Simulation summary

| compound | space group | system | functional | remark | result |
|---|---|---|---|---|---|
| Fe3PbSn | R-3m | +1.8% shear strain between [0001] and [1-100] | SevenNet-l3i5 (machine-learned potential) | - | energy relative to the unstrained structure 0.403 meV atom⁻¹; shearing stress 0.422 GPa |
| Cd2Hg2Se3Te | Pm | +4.5% shear strain between [100] and [001] | Stillinger-Weber (force field) | - | energy relative to the unstrained structure 3.799 meV atom⁻¹; shearing stress 0.916 GPa |
| In3GaSbP3 | R3m | (0001) in-plane biaxial strain of -0.5% | GGA-PBE | - | energy relative to the unstrained structure 0.471 meV atom⁻¹; mean biaxial stress (tension positive) -0.569 GPa |
| Ge3Si | P3m1 | +1.2% [11-20] uniaxial strain | PET-OMAD-S (machine-learned potential) | - | energy relative to the unstrained structure 1.045 meV atom⁻¹; uniaxial stress (tension positive) 1.295 GPa |
| Ga4AlP5 | Cm | +1% biaxial strain in the (001) plane | SevenNet-0 (machine-learned potential) | - | energy relative to the unstrained structure 1.358 meV atom⁻¹; mean biaxial stress (tension positive) 1.065 GPa |
| Y3Sc2In3N8 | Cm | +1% biaxial strain in the (010) plane | GGA-PBEsol | - | energy relative to the unstrained structure 2.803 meV atom⁻¹; mean biaxial stress (tension positive) 3.677 GPa |
| yttrium scandium indium nitride (Y2Sc2InN5) | I4mm | (001) in-plane biaxial strain of -1% | GGA-PBE | - | energy relative to the unstrained structure 2.526 meV atom⁻¹; mean biaxial stress (tension positive) -2.982 GPa |
| gallium aluminum oxide (GaAlO3) | Cm | (100) in-plane biaxial strain of -0.75% | PET-OMat-S+D3(BJ) (machine-learned potential) | - | energy relative to the unstrained structure 0.997 meV atom⁻¹; mean biaxial stress (tension positive) -2.130 GPa |
| barium strontium niobium oxide (BaSr2Nb3O9) | P4/mmm | (110) in-plane biaxial strain of +2.4%, no out-of-plane cell relaxation | PET-OMat-S (machine-learned potential) | - | energy relative to the unstrained structure 17.38 meV atom⁻¹; mean biaxial stress (tension positive) 7.923 GPa |
| yttrium scandium indium nitride (Y2Sc4InN7) | R3m | (11-20) in-plane biaxial strain of +3% | GGA-PBE | - | energy relative to the unstrained structure 26.12 meV atom⁻¹; mean biaxial stress (tension positive) 10.65 GPa |
| intermetallic Ru2IrNi | Pmm2 | +0.5% [100] uniaxial strain | PET-OMat-S (machine-learned potential) | - | energy relative to the unstrained structure 0.362 meV atom⁻¹; uniaxial stress (tension positive) 1.729 GPa |
| AgCuAl2 | P4mm | +1.5% uniaxial strain along [100] | EAM (force field) | - | energy relative to the unstrained structure 0.944 meV atom⁻¹; uniaxial stress (tension positive) 1.242 GPa |
| vanadium niobium oxide (VNbO4) | Cmmm | -3% [100] uniaxial strain | MACE-MPA-0 (machine-learned potential) | - | energy relative to the unstrained structure 11.58 meV atom⁻¹; uniaxial stress (tension positive) -10.78 GPa |
| κ-Al2O3 | - | +3% [001]/[010] shear strain | GGA-PBE | - | energy relative to the unstrained structure 2.587 meV atom⁻¹; shearing stress 2.961 GPa |
| Hf6S10TeSe | - | two-dimensional structure, in-plane strain: +2%, biaxial | PET-OMat-S (machine-learned potential) | - | energy relative to the unstrained structure 8.475 meV atom⁻¹; average in-plane stress σ2D (+ tensile, − compressive) 1.666 N/m |
| intermetallic TiNi2AuZn2 | P4mm | (100) in-plane biaxial strain of -0.8% | GGA-PBE | doubtful | energy relative to the unstrained structure 0.545 meV atom⁻¹ |